DFT results

Q: What does B2GP-PLYP-D3(BJ)//ωB97X-D3(BJ) give for the gas-phase ion-pair formation e⁻ + SiMe(OEt)2 → SiMe(OEt)⁺ + OEt⁻ + e⁻ (remark: not checked against measurements)?
A: The thermodynamic threshold energy at 0 K is 9.47 eV.

Task: estimate the B2GP-PLYP-D3(BJ)//ωB97X-D3(BJ) result for the gas-phase dissociative ionization e⁻ + [Al(NMe2)3]2 → Al(NMe2)3⁺ + Al(NMe2)3 + 2 e⁻ (remark: not checked against measurements).
Answer: thermodynamic threshold energy at 0 K 9.58 eV